crystal	space group	system	functional	work function [eV]
cobalt aluminum germanide Co2AlGe2	-	slab cut parallel to the (0001) plane, ~9 Å thick, indexed on the ordered crystal's axes, outermost Ge replaced by Sn	rVV10	4.29
intermetallic Ba3In2Bi4	C2/m	(010) facet, 9.8 Å thick film	PBEsol	3.36
intermetallic Ba2LaRh	P4/nmm	(101) facet, 12.0 Å thick film	r2SCAN	2.37
intermetallic Sc3PdNi2	P4/mmm	(110) facet, 8.9 Å thick film	PBEsol	3.57
barium cobalt nickel phosphide BaCoNiP2	-	slab cut parallel to the (100) plane, t ≈ 8 Å, outermost Ba atoms replaced with Ca	r2SCAN	4.19
BaPtZnIn	R3m	(11-20) surface, 6.7 Å film	HISS+SOC	2.89
YScSe2	P-3m1	(11-20) surface, 9.5 Å film	PBEsol	2.93
YZrPSe	R3m	(11-20) facet, 5.7 Å thick film	r2SCAN	3.22